surface reaction AlHBr_ads → AlBr_ads + H_ads on single-crystal Mo(110) by harmonic transition-state theory on optB88-vdW//rev-vdW-DF2 (remark: the same calculation in rev-vdW-DF2 missed its lab check on barriers; a bond is so stretched that an adsorbate may be little more than its pieces) => log10 k_fwd (s⁻¹) at 200 °C 12.0, log10 k_fwd (s⁻¹) at 300 °C 12.3, log10 k_fwd (s⁻¹) at 400 °C 12.4
reaction Ru(CH2CHCHCH)(PhEt)* → Ru(PhEt)* + CH2CHCHCH* on Ru(10-11), PhEt: ethylbenzene by harmonic transition-state theory on r²SCAN+rVV10//rev-vdW-DF2 (remark: the same calculation in rev-vdW-DF2 missed its lab check on barriers; the saddle has no imaginary mode on a rigid slab; the barrier may be too low, as DFT didn't follow the whole path) => log10 k_fwd (s⁻¹) at 200 °C 10.3, log10 k_fwd (s⁻¹) at 300 °C 10.8, log10 k_fwd (s⁻¹) at 400 °C 11.1, log10 of the site-normalized backward rate constant in s⁻¹ at unit coverages, 300 °C 7.4